Calculated properties

With PBE, we obtain for trigonal Mg2PBr [P3m1] (-2.4% biaxial strain parallel to (0001)) a calculated minimum direct band gap of 1.645 eV.